Computed values

ordered Rb0.5K0.5NaSe0.25S0.75 in I4mm by PBEsol (remark: doubtful) => harmonic mean of the directional hole effective masses 1.343 m_0